Computed values

Formula & Case & Functional & Remark & Result \\
\hline
H-covered Ge(001)-2×1 & reaction H* + H* → H2(g) (recombinative desorption) at facing atoms of two dimer rows (Ge-H and Ge-H), 2.56 nm² cell & rev-vdW-DF2//r2SCAN+rVV10 & r2SCAN+rVV10 missed its lab check on barriers & activation barrier 1.70 eV; reverse barrier (from the adsorbed products) 0.32 eV \\
low-cristobalite SiO$_2$(101) carrying 4.9 single (Q³) SiOH groups per 100 Å² & reaction OH* + phenol → OPh* + H2O (surface group's replacement), 1.63 nm² cell & RPBE//r2SCAN+rVV10 & not checked against measurements & activation barrier (from the adsorbed state) 1.90 eV; transition-state energy (relative to the separated reactants) 1.68 eV; reverse barrier (from the adsorbed products) 1.43 eV \\
fluorinated (110) surface of rutile SnO$_2$ bearing 9.3 F atoms per nm² & ligand transfer F* + TiCl4 → Cl* + TiFCl3, which hands Cl to a top Sn atom (originally bonded to 5 O and 1 F), 1.29 nm² cell & r2SCAN+rVV10 & this method missed its lab check on barriers; a higher saddle may lie on the way; sensitive to the slab's thickness & activation barrier (from the adsorbed state) 0.37 eV; transition-state energy (relative to the separated reactants) -0.12 eV; reverse barrier (from the adsorbed products) 0.82 eV \\
hydrogen-terminated Si(111) surface with one H atom bonded to each topmost Si & reaction Si-H* + Ta(NMe2)5 → Si-Ta(NMe2)4* + HNMe2 (ligand exchange on a hydrogen-ended surface), 1.15 nm² cell & HSE06-D3(BJ)//r2SCAN+rVV10 with a ωB97M-V cluster correction & not checked against measurements; a higher saddle may lie on the way & activation barrier (from the adsorbed state) 1.22 eV; transition-state energy (relative to the separated reactants) 0.49 eV; reverse barrier (from an intermediate) 0.64 eV; overall barrier (largest rise from any state to a later one, desorption included) 1.22 eV \\
otherwise H-covered 2×1 surface of 3C-SiC(001) & reaction CH3* + H* → CH2* + H2(g) (elimination from an adsorbed fragment; the group's H leaves with the other site's H) at the two atoms of one dimer (Si-CH3 and Si-H), 1.52 nm² cell & r2SCAN+rVV10 & not checked against measurements; a spin crossing wasn't calculated & activation barrier 3.53 eV; reverse barrier (from the adsorbed products) 0.23 eV \\
bare wurtzite ZnO(10-10) & etch step (*F)(*O)3ZnF → the surface without it + ZnF2(g) (ZnF2 leaving; once the site has reacted with 2 HF), 1.34 nm² cell & rev-vdW-DF2//r2SCAN+rVV10 & not checked against measurements; a higher saddle may lie on the way; it's only for a move to another site; the saddle may be that of another motion & activation barrier 2.30 eV; reverse barrier (from the adsorbed products) 0.69 eV; overall barrier (largest rise from any state to a later one, desorption included) 3.02 eV \\
amorphous Si3N4 with 4.3 NH2 and 4.3 NH per nm² & etch step (*N)3Si(NH2) + HF(g) → (*N)3SiF + NH3(g) (HF replacing NH2, with a neighbouring group of the surface as the proton's relay), at the Si that starts bonded to N at 1.72, N at 1.75, N at 1.77 and N at 1.77 Å, whose 1.72 Å bond breaks, 1.16 nm² cell & rev-vdW-DF2//r2SCAN+rVV10 & r2SCAN+rVV10 missed its lab check on barriers; its edge-sharing tetrahedra may be unusually reactive; one patch of a glass that a learned potential made; one site of one small amorphous model; the surface is metastable, as it has a lower form & activation barrier (from the adsorbed state) 1.21 eV; transition-state energy (relative to the separated reactants) 0.24 eV; reverse barrier (from the adsorbed products) 1.43 eV; overall barrier (largest rise from any state to a later one, desorption included) 1.21 eV \\
β-ZrF$_4$ ($\bar{1}$11) facet & ligand transfer F* + SnCl4 → Cl* + SnFCl3, which hands Cl to a top Zr atom (originally bonded to 6 F), 1.80 nm² cell & rev-vdW-DF2//r2SCAN+rVV10 & r2SCAN+rVV10 missed its lab check on barriers; a lower path may exist; the saddle may be that of another motion & activation barrier (from the adsorbed state) 0.73 eV; transition-state energy (relative to the separated reactants) 0.31 eV; reverse barrier (from the adsorbed products) 0.18 eV; overall barrier (largest rise from any state to a later one, desorption included) 1.04 eV \\
F-terminated α-Al$_2$O$_3$(0001) (15.3 F/nm²) & ligand transfer F* + BCl3 → Cl* + BFCl2, which hands Cl to a top Al atom (originally bonded to 3 O and 3 F; already with 2 Cl in place of as many F), 1.37 nm² cell & RPBE//r2SCAN+rVV10 & r2SCAN+rVV10 missed its lab check on barriers; a lower path may exist; a surface atom is also pulled from its site & activation barrier (from the adsorbed state) 1.40 eV; transition-state energy (relative to the separated reactants) 1.60 eV; reverse barrier (from the adsorbed products) 1.57 eV \\
otherwise adsorbate-free β2(2×4) InAs(001) & reaction Cl* + H* → HCl(g) (recombinative desorption) at a threefold atom at the trench's edge and the dimer atom that it bears (In-Cl and As-H), 2.96 nm² cell & RPBE//r2SCAN+rVV10 & r2SCAN+rVV10 missed its lab check on barriers & activation barrier 0.96 eV; reverse barrier (from the adsorbed products) 0.19 eV; overall barrier (largest rise from any state to a later one, desorption included) 0.96 eV \\
hydroxylated bixbyite In$_2$O$_3$(111) surface with a bridging OH density of 3.4 nm⁻² & reaction O-H* + Ti(NMe2)4 → O-Ti(NMe2)3* + HNMe2 (first ligand exchange), 1.78 nm² cell & HSE06-D3(BJ)//r2SCAN+rVV10 & r2SCAN+rVV10 missed its lab check on barriers; a barrierless path may exist; a lower path may exist; other bonds change too & activation barrier (from the adsorbed state) 0.34 eV; transition-state energy (relative to the separated reactants) -1.35 eV; reverse barrier (from the adsorbed products) 1.26 eV; overall barrier (largest rise from any state to a later one, desorption included) 0.55 eV \\
α-AlF3(11-20) & ligand transfer F* + SiCl2(CH3)2 → Cl* + SiFCl(CH3)2, which hands Cl to a top Al atom (originally bonded to 5 F), 1.39 nm² cell & rev-vdW-DF2//r2SCAN+rVV10 & r2SCAN+rVV10 missed its lab check on barriers & activation barrier (from the adsorbed state) 0.53 eV; transition-state energy (relative to the separated reactants) -0.41 eV; reverse barrier (from the adsorbed products) 0.43 eV \\
zinc-blende ZnS(110) with 1 ML of H$_2$S (one per surface Zn), one third dissociated to SH + H & reaction S-H* + InMe3 → S-InMe2* + CH4 (first ligand exchange), 1.22 nm² cell & rev-vdW-DF2//r2SCAN+rVV10 & r2SCAN+rVV10 missed its lab check on barriers & activation barrier (from the adsorbed state) 0.24 eV; transition-state energy (relative to the separated reactants) -0.49 eV; reverse barrier (from the adsorbed products) 2.14 eV; overall barrier (largest rise from any state to a later one, desorption included) 0.24 eV \\
amorphous Hf2Si2O5N2 & reaction Si-O + HCl → Si-Cl + H-O of one molecule with one Si-O bond, at one 1.6 Å bond picked for a low transition state and for a low product, with the attacked Si bonded to 3 O and 1 N, and the leaving O to 1 Si and 1 Hf at an angle of 137° to the bond & rev-vdW-DF2 on r2SCAN+rVV10 geometries & barely checked against measurements; a learned potential made the glass; probably about 0.2 eV too low, to judge by coupled cluster on molecules; the search is unsure in glasses with a metal; includes the molecule's move from another atom, where it may react more easily; the attacked bond doesn't fully break; a higher saddle may lie on the way & activation barrier (from the molecule's lowest state beside the bond) 0.37 eV \\
a-AlOF & ligand transfer F* + SiCl3(CH3) → Cl* + SiFCl2(CH3), which hands Cl to a top Al atom (originally bonded to 4 F and 2 O), 1.39 nm² cell & r2SCAN+rVV10 & this method missed its lab check on barriers; one site of one small amorphous model; the barrier may be largely the molecule's release from another site; the starting site has a lower form & activation barrier (from the adsorbed state) 1.11 eV; transition-state energy (relative to the separated reactants) 0.43 eV; reverse barrier (from the adsorbed products) 1.45 eV; overall barrier (largest rise from any state to a later one, desorption included) 1.11 eV \\
clean Au(111) & etch step HCl(g) → Cl (on 3 Au) + H (on 1 Au) (HCl breaking its H-Cl bond), 1.16 nm² cell & RPBE//r2SCAN+rVV10 & not checked against measurements & activation barrier (from the adsorbed state) 0.87 eV; transition-state energy (relative to the separated reactants) 0.99 eV; reverse barrier 0.17 eV; overall barrier (largest rise from any state to a later one) 0.99 eV \\
Si$_{0.5}$Ge$_{0.5}$(100) 2×1 with a single Cl bonded to each dimer atom & etch step Cl(g) → Cl (on the site's own Ge), with none of the surface's bonds parted, though Ge-Ge is stretched to 3.0 Å (the first reaction of Cl• near the Ge-Si dimer bond of (*Ge)2(*SiCl)GeCl), at a site where one Ge atom starts bonded to Cl at 2.16, Ge at 2.44, Ge at 2.45, Si at 2.47 Å, 1.22 nm² cell & rev-vdW-DF2//r2SCAN+rVV10 & r2SCAN+rVV10 missed its lab check on barriers; another bond may react more easily; its electronic state is in doubt; one random arrangement of the alloy; semilocal DFT tends to lower or remove radicals' barriers; the etchant has already bound at the start; the saddle may be that of another motion & activation barrier (from the start of the path) 0.22 eV \\
AlSb(110) clean surface & reaction GaCl3(g) → GaCl2* + Cl* (dissociative adsorption; GaCl2 goes to the Sb atom and Cl to the Al atom) at two bonded surface atoms (bare Al and bare Sb), 1.61 nm² cell & rev-vdW-DF2//r2SCAN+rVV10 & r2SCAN+rVV10 missed its lab check on barriers; the saddle may be that of another motion & activation barrier (from the adsorbed state) 0.48 eV; transition-state energy (relative to the separated reactants) -1.86 eV \\